DFT results

Calculations on a hydrogen–magnesium defect pair (H_i–Mg_Si) in 4H-carborundum (P63mc) (4H polytype, charge 0, spin 1/2, on the quasi-cubic site of Si, about C1 symmetry, nucleus: C with 3 Si at 1.85 to 1.87 Å and 1 Mg at 2.07 Å, with the most spin) with DD-PBE0 on HSE06 geometries yield an isotropic ¹³C hyperfine coupling a of 35.1 MHz, an axial ¹³C hyperfine coupling b (A∥ = a + 2b) of 40.1 MHz and a net spin on the atom (in its Voronoi cell) of 0.411 electrons.